Computed values

| Crystal | Space group | Functional | Resistivity at 300 K of a square wire 8 nm wide in r2SCAN [μΩ cm] |
|---|---|---|---|
| Zr2Ni3Pt3 | P-6m2 | r2SCAN meta-GGA | 37.0 |
| BaAuSi | P$\bar{6}$m2 | r2SCAN meta-GGA | 37.7 |
| HfCu$_2$Si$_2$ | I4/mmm | r2SCAN meta-GGA | 54.6 |
| Ni$_5$InP | P4/mmm | r2SCAN meta-GGA | 31.1 |
| AcNiGe2Si | I4mm | r2SCAN meta-GGA | 23.8 |
| ScAgAu3 | Cm | r2SCAN meta-GGA | 26.8 |
| Pd4Cu3In | P4/mmm | r2SCAN meta-GGA | 16.8 |
| CaIrH$_3$ | Pm$\bar{3}$m | r2SCAN meta-GGA | 4.2 |
| cubic Laves phase NaPt$_2$ | - | r2SCAN meta-GGA | 29.8 |
| KIr$_2$P$_2$ | I4/mmm | r2SCAN meta-GGA | 36.1 |
| Li$_3$MgPb$_4$ | Im$\bar{3}$m | r2SCAN meta-GGA | 23.7 |
| YPd$_3$H | P6$_3$/mmc | r2SCAN meta-GGA | 9.5 |
| Ca | P63/mmc | r2SCAN meta-GGA | 20.8 |
| YRu$_3$B$_2$ | P6/mmm | r2SCAN meta-GGA | 30.0 |
| rocksalt thorium monocarbide | Fm$\bar{3}$m | r2SCAN meta-GGA | 76.7 |
| CoNiSi$_4$ | R$\bar{3}$m | r2SCAN meta-GGA | 21.0 |